Within r²SCAN on r²SCAN+rVV10 geometries, intact adsorbed ZrCp(NMe2)3 on clean (-111) face of HfO2 in the monoclinic phase (surface coverage 0.76 nm⁻²) is found to have a vacuum level (VL) shift due to the adsorbate, referenced to the adsorbate-free surface of -0.70 eV.